{"compound": "Ca3Mg5F16", "space_group": "P21/c", "method": "r2SCAN+rVV10", "incompressibility [GPa]": 72}
{"compound": "LiTl2In3F12", "space_group": "C2", "method": "r2SCAN+rVV10", "net magnetic moment μ [μ_B/atom]": 0.0}